{"compound": "ordered Ge₀.₆₂₅Si₀.₃₇₅", "space_group": "Cm, monoclinic", "system": "(010)-plane biaxial strain: +2%", "method": "PET-OMat-S (machine-learned potential)", "energy relative to the unstrained structure [meV per atom]": 8.695, "mean in-plane stress σ_∥ (positive = tensile) [GPa]": 3.019}
{"compound": "C", "space_group": "Fd-3m", "system": "-2.4% uniaxial strain along [111]", "method": "LDA", "energy relative to the unstrained structure [meV per atom]": 14.78, "uniaxial stress (tension positive) [GPa]": -32.35}
{"compound": "In₄SbPBi₂", "space_group": "I-4, tetragonal", "system": "(001)-plane biaxial strain: +3%", "method": "r2SCAN", "energy relative to the unstrained structure [meV per atom]": 10.61, "mean in-plane stress σ_∥ (positive = tensile) [GPa]": 1.610}
{"compound": "AgAlO₂", "space_group": "P6₃/mmc, hexagonal", "system": "(11-20)-plane biaxial strain: +0.75%", "method": "r2SCAN", "energy relative to the unstrained structure [meV per atom]": 1.671, "mean in-plane stress σ_∥ (positive = tensile) [GPa]": 3.192}
{"compound": "Cu₂InGaS₄", "space_group": "I-4, tetragonal", "system": "sheared by +3.6% between the [001] and [110] axes", "method": "WC", "energy relative to the unstrained structure [meV per atom]": 3.303, "shear stress τ [GPa]": 1.481}
{"compound": "Lu₂Ti₂O₇", "space_group": "C2/m, monoclinic", "system": "+1.5% uniaxial deformation along [001]", "method": "r2SCAN+SOC", "energy relative to the unstrained structure [meV per atom]": 1.275, "uniaxial stress (tension positive) [GPa]": 1.948}
{"compound": "Rb₂Ga₂SiGe", "space_group": "P-6m2, hexagonal", "system": "(0001)-plane biaxial strain: +3%", "method": "MACE-MPA-0 (machine-learned potential)", "energy relative to the unstrained structure [meV per atom]": 14.98, "mean in-plane stress σ_∥ (positive = tensile) [GPa]": 2.415}
{"compound": "A15 V₃Au", "system": "(001)-plane biaxial strain: +2.4%", "method": "r2SCAN", "energy relative to the unstrained structure [meV per atom]": 20.29, "mean in-plane stress σ_∥ (positive = tensile) [GPa]": 9.121}
{"compound": "InBi", "space_group": "P4/nmm", "system": "+2.4% biaxial strain in the (001) plane", "method": "r2SCAN-L", "remark": "doubtful", "energy relative to the unstrained structure [meV per atom]": 8.264}
{"compound": "GaAlP2", "space_group": "I-42d", "system": "+1.5% biaxial strain in the (001) plane", "method": "GFN1-xTB (tight binding)", "energy relative to the unstrained structure [meV per atom]": 3.084, "mean in-plane stress σ_∥ (positive = tensile) [GPa]": 1.479}
{"compound": "zinc-blende AlP", "system": "sheared by +1.5% between the [110] and [001] axes", "method": "PET-OMat-S (machine-learned potential)", "energy relative to the unstrained structure [meV per atom]": 0.885, "shear stress τ [GPa]": 0.908}
{"compound": "Ca₂CdIBr₅", "space_group": "Cm, monoclinic", "system": "+2.4% uniaxial deformation along [010]", "method": "PET-OMAD-S+D3(BJ) (machine-learned potential)", "energy relative to the unstrained structure [meV per atom]": 1.854, "uniaxial stress (tension positive) [GPa]": 0.821}